Simulation summary

r2SCAN+rVV10 run on La4P2Te (space group R-3m) finished: 5d-projected electron count per La site in the occupied bands = 2.1, 4f-projected electron count per La site in the occupied bands = 0.1, occupied La 4f band center relative to the Fermi level = -2.07 eV, 3p-projected electron count per P site in the occupied bands = 3.7, occupied P 3p band center relative to the Fermi level = -2.64 eV, 5s-projected electron count per Te site in the occupied bands = 1.6
r²SCAN run on Zr2Pt2Ag (space group P4/mbm) finished: 4d-projected electron count per Zr site in the occupied bands = 3.0, occupied Zr 4d band center relative to the Fermi level = -2.84 eV, 5d-projected electron count per Pt site in the occupied bands = 8.9, occupied Pt 5d band center relative to the Fermi level = -4.01 eV, 4d-projected electron count per Ag site in the occupied bands = 9.8, occupied Ag 4d band center relative to the Fermi level = -4.78 eV